Simulation summary

crystal & space group & theory & remark & formation energy [eV/atom] \\
\hline
Ge2Si & Imma, orthorhombic & MACE-MPA-0 (machine-learned potential) & - & 0.01 \\
CoNiSi2 & Pmc21 & r²SCAN-L & - & -0.43 \\
TaNbO2I4 & Cm & LDA & doubtful: it includes the strain energy of another functional's geometry & -1.70 \\
Ag-Au-In compound AgAuIn2 & Amm2, orthorhombic & HSE06 & doubtful: it includes the strain energy of another functional's geometry & -0.12 \\
Hf3Al5B (hafnium aluminum boride) & R32, rhombohedral & r²SCAN & - & -0.25 \\
GaAlSSe2 & Cc, monoclinic & LDA & - & -0.80 \\
Ti-W-Ni compound Ti2WNi & P4/mmm, tetragonal & OFR2 & - & -0.21 \\
HfTi3Sn2C6 (hafnium titanium tin carbide) & P3m1, trigonal & PBEsol & - & 0.18 \\
SrMg3La2 & P4/mmm & r²SCAN & - & -0.10 \\
LuOBr & P4/nmm, tetragonal & WC & doubtful: it includes the strain energy of another functional's geometry & -2.95 \\
Ba-Al-Sn compound BaAl2Sn3 & P6/mmm, hexagonal & r²SCAN+SOC & - & -0.11 \\
In4GaP5 & R3m & PBEsol & - & -0.23 \\
Mo2Ru3Cu2Rh & Amm2 & HSE06 & - & 0.07 \\
IrSi2 (iridium silicide) & Fm-3m, cubic & vdW-DF2 & - & -0.22 \\
Nb-Pd compound Nb5Pd & Cmmm, orthorhombic & PET-OMat-S (machine-learned potential) & - & -0.10 \\
Na2PbSe2 (sodium lead selenide) & P-3m1, trigonal & PBEsol & - & -0.81 \\
Hf-Zr-Pd-Ag compound HfZrPd3Ag & Imm2, orthorhombic & rev-vdW-DF2 & - & -0.65 \\
PtAl4Si (platinum aluminum silicide) & P4/mmm, tetragonal & HSE06 & - & -0.54 \\
Y-Hf-In compound Y2HfIn2 & Immm, orthorhombic & SevenNet-l3i5 (machine-learned potential) & doubtful: it relaxed to a cell whose proportions differ from the given one's by over 8% & -0.27 \\
Sc-Cu-Au compound ScCu4Au & F-43m, cubic & HSE06 & - & -0.32 \\
InAl5P4As2 & P3m1, trigonal & PBEsol+D3(BJ) & doubtful: it includes the strain energy of another functional's geometry & -0.38 \\
Ti2VAlC2 (titanium vanadium aluminum carbide) & P3m1, trigonal & PBEsol & - & -0.77 \\
ZnCdTe2 & Pmc21 & PBEsol & - & -0.38 \\
Cu3TaSe2Te2 & Cmm2, orthorhombic & r²SCAN & - & -0.47 \\